First-principles data

When an O atom (bonded to 2 Ga and 1 Zn; 3.19 Å from the defect) at interstitial H (charge -1; as a hydroxyl; nearest metals Zn at 2.4 Å, Zn at 2.4 Å, Zn at 2.5 Å, Zn at 2.6 Å and Ga at 2.7 Å) in amorphous Ga-Zn mixed oxide with a molar Ga-to-Zn ratio of 1:1 is calculated with r2SCAN meta-GGA (remark: not checked against measurements; a learned potential made the glass; metals trap two of the electrons; includes a lasting rearrangement of the glass; without the cell's charged background, about 0.2 eV higher per unit of positive charge; with the core hole its sign may differ), the O 1s binding energy shift in the initial-state approximation, relative to the O mean in the pristine film is 0.30 eV and the ΔE$_{B}$(O 1s, initial state) with respect to the same site in the defect-free cell is 0.07 eV.